Simulation summary

Task: estimate the PBEsol at r²SCAN's lattice result for the (Sn_Si + C_i) complex in c-Si (defect charge 0, Cs point symmetry).
Answer: mean bond length d_C–Si from the defect C to its 3 nearest Si atoms (64-atom host supercell, 1×1×1 k-mesh) 1.779 Å